PET-MAD-S 1.6 (machine-learned potential) predicts that TaMoCN (P6₃mc, no. 186) (P3m1 order with 25% unlike pairs) (remark: doubtful: a label or description may not fit the structure that was computed) has a ΔE relative to the P3m1 ordered structure (12% unlike pairs) of -14.24 meV per atom.